DFT results

crystal  symmetry  case  functional  unit cell dimension a [Å]  lattice parameter c [Å]  ρ_calc [g/cm3]  avg. NN distance rNN [Å]  minimum first-shell coordination distance d_min of Ga [Å]  first-shell Ga bond distance (max.) [Å]
GaAlSb2  P-4m2  at 4 GPa  DFT-PBEsol  4.253  6.000  5.205  2.599  2.596  2.596